DFT results

At the PBE+D3(BJ)-ATM level, rutile TiO2 (P42/mnm) (-1.6% uniaxial strain along [001]) shows a hole effective mass (harmonic mean over directions) of 4.469 m_e, an E_strained − E_unstrained of 3.304 meV/atom and a tension-positive uniaxial stress of -6.349 GPa. Experiment gives unstrained TiO2 (anatase, I41/amd) a hole mass of 0.8 m_e.
At the revPBE+D3(BJ) level, Mg₂CdZnO₄ (Pm, monoclinic) ((001) in-plane biaxial strain of +1.6%, no out-of-plane cell relaxation) shows a hole effective mass (harmonic mean over directions) of 0.866 m_e.
According to GGA-PBEsol, ZnTe (P63mc) has a hole effective mass (harmonic mean over directions) of 0.202 m_e. In experiments on ZnTe (phase not stated), the hole mass is 0.6 m_e (300 K, zincblende and wurtzite not distinguished).
At the GGA-PBEsol level, Ge3HfO8 (P2/m) shows a hole effective mass (harmonic mean over directions) of 1.536 m_e.
At the GLLB-SC level, ZnInAlO4 (Imma) (-4.5% uniaxial strain along [010]) (remark: doubtful) shows a hole effective mass (harmonic mean over directions) of 2.220 m_e.
According to GGA-PBE, Sc4GeO8 (C2/m) (remark: doubtful) has a hole effective mass (harmonic mean over directions) of 6.830 m_e.
At the r2SCAN+D3(BJ) level, LiGeH₃O₃ (Pna2₁, orthorhombic) shows a hole effective mass (harmonic mean over directions) of 2.863 m_e.
At the GLLB-SC level, YScInN₃ (I4mm, tetragonal) (+1% (100) biaxial strain) shows a hole effective mass (harmonic mean over directions) of 0.474 m_e.
At the LDA+U level, HfZrO4 (Pc) shows a hole effective mass (harmonic mean over directions) of 1.742 m_e.
According to AM05, InAlN₂ (P3m1, trigonal) has a hole effective mass (harmonic mean over directions) of 0.393 m_e.
According to r2SCAN+D4, LiOH (P4/nmm, tetragonal) has a hole effective mass (harmonic mean over directions) of 1.877 m_e.
At the GLLB-SC level, YAlO₃ (Imma, orthorhombic) (-2% (001) biaxial strain) shows a hole effective mass (harmonic mean over directions) of 1.017 m_e.